Computed values

The silicon-hydrogen pair (Si_Ge–H_i) in Ge-I (at the measured lattice, charge 0, spin 1/2, about C3v symmetry, nucleus: Ge with 4 Ge at 2.44 to 2.45 Å, 8.41 Å from the atom with the most spin, mean of 3 alike) was studied in HSE06 (remark: this charge is never the stable one; probably depends on the cell's size; the isotropic part lacks core polarization), where its ⁷³Ge principal hyperfine coupling constant of smallest magnitude equals -15.2 MHz, its germanium-73 hyperfine tensor eigenvalue with the middle absolute value equals -15.3 MHz and its ⁷³Ge A-tensor eigenvalue of largest magnitude equals -16.4 MHz.
An N atom (in C6H16HfN2O; bonded to 2 C and Hf; N-C 1.45 Å, N-Hf 2.05 Å) of the adsorbed product of the step O-Hf(NEtMe)3* + O → O-HfO(NEtMe)2* + NEtMe (earlier: Hf(NEtMe)4 binds at O-H and loses NEtMe as HNEtMe) on SiO2(101) (α-cristobalite, single SiOH: 4.9 nm⁻²) (0.61 nm⁻² coverage) was studied in PBEsol ΔSCF on r2SCAN+rVV10 geometries (remark: its lab check passed, but had no case like this; the product may have lower forms), where its N 1s BE (vs. E_vac of the adsorbate-free surface, one-point calibration to experiment) equals 403.81 eV.
Within optB88-vdW//rev-vdW-DF2, SiH3 on Si-terminated C54 TiSi2(111) with preadsorbed C6H6 (1.7 nm⁻²) (periodic surface cell of 1.82 square nanometres) (remark: the same calculation in rev-vdW-DF2 missed its lab check on clean surfaces) is found to have a formation energy relative to SiH4(g) and H2(g) of -0.42 eV.
an O vacancy with added F near the interface of amorphous La2O3 on amorphous SiO2 (0.3 Å into the amorphous SiO2 from interface 1) was studied in HSE06 (remark: one site in one model; this method missed its lab check), where its isotropic part of the 29Si hyperfine tensor at the atom with the largest spin, charge state 0 equals -1159.9 MHz.
A Zn atom (bonded to 4 O; 3.76 Å from the defect) at an O vacancy with one H 2.1 Å away (charge -1; as H on metal; the missing O was bonded to 2 Ga and 1 Zn; the metals nearest to the vacant site are Ga at 1.4 Å, Ga at 1.4 Å, Zn at 2.1 Å, In at 3.1 Å and Zn at 3.1 Å) in amorphous 1:1:2 indium-gallium-zinc oxide was studied in r2SCAN (remark: not checked against measurements; a learned potential made the glass; metals trap two of the electrons, and in HSE06 such forms are almost never as stable as charge +1; without the cell's charged background, about 0.2 eV higher per unit of positive charge; with the core hole its sign may differ), where its Zn 1s binding energy shift in the initial-state approximation, relative to the Zn mean in the pristine film equals -0.39 eV and its Zn 1s BE shift (initial state only, same atom, defective minus pristine) equals -0.27 eV.
Within r2SCAN-D4/SMD//B3LYP-D4, the aqueous reaction Si(NH2)3-NH2 + F⁻ (Si–N cleavage, SiN_x cluster model) (with 1 more explicit water and 1 M etchant, adduct-forming associative path) (remark: this method missed its lab check; with so few waters the separated reactants lie too high, so the etchant seems too reactive) is found to have a product-complex free energy at 25 °C, referenced to the free reactants of -22.2 kJ mol⁻¹.
gaseous GaH2Et (name: ethyldihydridogallium) was studied in binary-encounter-Bethe (BEB) theory on G0W0 levels//ωB97X-D3(BJ) (remark: this method missed its lab check), where its maximum total electron ionization cross section σ_max equals 10.2 Å².
interstitial carbon close to the interface of SiO2 with the (1-100) face of 4H-SiC (1.0 Å deep in a-SiO2 from interface 2, coordination 1 C + 3 Si (q = +2), 1 C + 2 Si (q = -2)) was studied in HISS (remark: one site in one model; includes a wider rearrangement of the stack; the defect moves or rebonds away from this site; not converged with the cell's size; the same calculation in HSE06 missed its lab check), where its effective Hubbard correlation energy U of the defect at charge 0 equals 3.98 eV.
A nickel interstitial (Ni_i) in ceria (CeO2) (Fm-3m) was studied in r2SCAN (remark: a lower state may be missing; this charge state isn't settled), where its on-site magnetic moment of Ni in the +2 charge state, integrated over the PAW sphere equals 1.49 μ_B and its on-site magnetic moment of Ni in the +1 charge state, integrated over the PAW sphere equals 0.87 μ_B.
the homogeneous gas reaction CoCl2 + SiCl3 → CoCl + SiCl4 (abstraction route) was studied in ωB97X-D3(BJ), where its Hirshfeld atomic charge of cobalt in product 1 equals 0.31 e, its new Si–Cl bond length in the second product equals 2.02 Å, its MBO(Si–Cl) for the new bond in the second product equals 1.25 and its charge on the silicon centre in the second product by Hirshfeld partitioning equals 0.34 e.
A Ga atom (bonded to 4 O; 3.62 Å from the defect) at interstitial H (charge -1; as H on metal; nearest metals Ga at 1.7 Å, Zn at 1.7 Å, Ga at 2.5 Å, In at 3.5 Å and In at 3.6 Å) in amorphous In-Ga-Zn oxide (In:Ga:Zn = 2:3:1) was studied in HSE06 on r2SCAN geometries (remark: such values missed their lab check; a learned potential made the glass; usually not the lowest form at this charge; includes a lasting rearrangement of the glass; the sign means little, as η is near 1), where its ⁷¹Ga quadrupolar coupling constant C_Q equals -24.4 MHz.
A free-standing 0.65 nm thick (0001) film of Os (P63/mmc) (3 atomic layers, with 7.7 H atoms/nm² adsorbed in an ordered layer on the top face, 300 K, current along [1-100]) was studied in RPBE on rescaled r2SCAN geometries (remark: not checked against measurements), where its ballistic electrical conductance per unit transverse length equals 11.0 G₀/nm, its conductance per unit cross-section in the ballistic limit equals 1.31 ×10¹⁵ S/m², its area-normalized ballistic conductance relative to bulk equals 1.17, its (σ/τ)/(σ/τ)_bulk at equal constant τ equals 0.917 and its ballistic conductance normalised by that of the bare film for the same transport direction equals 0.909.
a single Fe adatom on Si(100)-(2×1):H (1 H per Si dimer atom) (not restricted to non-reactive adsorption) was studied in HSE06+D3(BJ)//r2SCAN+rVV10 (remark: the same calculation in r2SCAN+rVV10 missed its lab check; an atom lies within the surface; it reacts with the surface, and a lower structure may well be missing), where its atomic binding energy to the surface, referenced to the atom in vacuum (positive if bound) equals 2.12 eV.
a cluster of 6 Mn atoms on the bare GaAs(110) surface (lowest-energy structure found, unreacted with the surface) was studied in r2SCAN+rVV10 (remark: this method missed its lab check; includes a change of depth between the clusters; a larger cell may hold a lower, longer shape; rests on an intact structure that is metastable against reacting with the surface; its magnetic state differs between methods; the flat form isn't level), where its energy to split into supported clusters of 4 and 2 atoms equals 0.44 eV.
Within HSE06-D3(BJ)//r2SCAN+rVV10, a neutral Sb atom on N's site in clean InN(0001) 2x2, In adatom model (1.30 nm² simulation cell) (remark: r2SCAN+rVV10 missed its lab check; includes a rearrangement of the surface; its electronic state is in doubt) is found to have a total-energy difference E_2nd layer − E_6th layer of -1.99 eV.
the gas-phase dissociation ScCl2(OtBu) → ScCl2 + OtBu was studied in PBE0-D3(BJ)//ωB97X-D3(BJ) (remark: not checked against measurements), where its BDE(0 K) equals 5.12 eV.